Calculated properties

| Formula | Space group | Theory | Remark | Calculated least direct gap [eV] |
|---|---|---|---|---|
| BaS5Sn2 | Pccn | HSEsol | - | 2.64 |
| BaSm2Ti4O12 | Pm | B3LYP | 4f levels left out | 4.12 |